Computed values

1. HfTiZr2N4 [P2/m], 2/2 superlattice: PBEsol electronic density of states near the Fermi level (within about 0.4 eV) 0.358 states/eV per atom
2. CoNi2Cu3 [P3m1]: PBEsol net magnetic moment μ 0.4 Bohr magnetons per atom
3. Al2AsP [R3m], 2 + 2 superlattice: PBEsol Voigt–Reuss–Hill shear modulus 42.48 GPa, polycrystalline Young's modulus (Hill) 108.1 GPa, Poisson's ratio (Hill) 0.273, empirical Vickers hardness estimate 6.414 GPa, longitudinal wave velocity of the polycrystalline aggregate 6.660 km/s, transverse wave speed cT in a polycrystalline solid 3.724 km/s
4. YAuSn [P63mc]: PBE (remark: doubtful) electronic density of states near the Fermi level (within about 0.4 eV) 0.182 states/eV per atom
5. K4Cl2IBr [P2/c], 2/2 superlattice: MACE-MPA-0 (machine-learned potential) E_form -1.9 eV/atom
6. Ag2Li4BiSb [P4/mmm], 1/1 superlattice: PBE (remark: doubtful: the cells may differ in a second way, such as a distortion that only some of them made, so their differences needn't come from the stated change) volume 19 Å3/atom
7. Ge4S2TeSe [Pm], 1/1 superlattice: rVV10 volume 25 Å3/atom
8. CdI2, ultrathin sheet, parallel-stacked bilayer, I on top of Cd: MACE-MPA-0+D3(BJ) (machine-learned potential) binding energy per unit area between the two layers 0.204 J m-2
9. GeSSe, sheet, two layers, turned 180°, Se over S: HSE03 (remark: doubtful: the step to a band edge, which was taken from another method's bands, may not hold here) valence band maximum below the vacuum level 6.2 eV
10. Sn2GeSi [P-4m2]: PBE (remark: doubtful: it includes the strain energy of another functional's geometry) E_form 0.1 eV/atom
11. CsSnBr2Cl [P4/mmm]: PBEsol volume 37 Å3/atom
12. CsSnClIBr [Pmmm], 1 + 1 superlattice: PBEsol me* 0.69 m_e